compound  space group  system  theory  remark  result
monoclinic Al₂Ga₂S₅Se  No. 5  -  SCAN  -  calculated E_gap 1.47 eV
rhombohedral Sc₄In₄Te₇Se  No. 160  -  hybrid DFT (HSE06)  doubtful: the gap is so narrow that the bands may be crossed or inverted  calculated Eg^dir 0.691 eV
monoclinic niobium diarsenide  No. 12  C2/m before relaxation  DFT-PBEsol  -  ΔEf -0.60 eV/atom
tetragonal Co-Pt-Ni compound Co₄PtNi₄  No. 139  +2.4% uniaxial strain parallel to [100]  DFT (r2SCAN)  -  c-axis length 3.507 angstrom; mass density 10.86 g/cm³; mean NN distance 2.437 angstrom; shortest Ni nearest-neighbour distance 2.425 angstrom; longest Ni bond length in the first coordination shell 2.662 angstrom; ⟨ε⊥⟩ -0.744 %
tetragonal perovskite strontium zirconium trioxide  -  -  HSE06+BSE  -  binding energy of the lowest Q = 0 exciton 0.557 eV; index of refraction at 589 nm (excitons included) 2.182
C2H6Mg  P21/c  on the lattice of C2H6Zn  G0W0+BSE  -  binding energy of the lowest Q = 0 exciton 0.689 eV; index of refraction at 589 nm (excitons included) 1.851
Zr2PdAu3  P4mm  -  MACE-MPA-0 (machine-learned potential)  -  Hill-averaged shear modulus GH 46.23 GPa; VRH Young's modulus 125.7 GPa; elastic constant C11 161.2 GPa; elastic constant C12 142.8 GPa; elastic constant C13 114.4 GPa; elastic constant C33 313.9 GPa
orthorhombic Mg-Au-Zn compound Mg₃Au₂Zn  No. 65  -3% uniaxial deformation along [010], cell otherwise fixed  DFT (r2SCAN)  -  total energy per atom referenced to zero strain 7.600 meV per atom; uniaxial normal stress (compression negative) -4.592 GPa
PtCo2NiGe4  Pm  -  r²SCAN+rVV10  -  ΔEf -0.26 eV/atom
rhombohedral scandium cobalt tantalum oxide ScCo₂TaO₆  No. 146  -  DFT-PBEsol  doubtful: the cells may be in different spin or electronic states, so their differences needn't come from the stated change  mass density 7.095 g/cm³; mean NN distance 1.967 angstrom; cell parameter a 5.010 angstrom; c-axis length 14.21 angstrom; mean distance between the cobalt site and the 6 closest atoms 2.028 angstrom
trigonal scandium aluminum nitride Sc₉Al₃N₂  No. 164  8 GPa  TM  -  calculated E_gap 0.00 eV
orthorhombic iron diboride  No. 59  -  hybrid DFT (HSE06)  doubtful: it includes the strain energy of another functional's geometry  ΔEf 0.19 eV/atom
tetragonal Pd-Au-Pb compound Pd₁₂AuPb₃  No. 123  -  DFT-PBEsol  -  reflectance R at λ = 589 nm 64.50 %; n(589 nm) 3.088; imaginary part of the refractive index at 589 nm 4.253; imaginary part of the refractive index at 193 nm 1.701
MgAl  C2/m  on the lattice of MgGa  MS0  -  N(E) within ~0.2 eV of EF 0.427 states/eV per atom
AgAsF4  Pmn21  -  DFT-PBEsol  -  atomic volume 12.8 Å3/atom
monoclinic hafnium aluminum fluoride HfAl₂F₈  No. 12  +1% (010) biaxial strain  evGW@r²SCAN  -  calculated E_gap 7.60 eV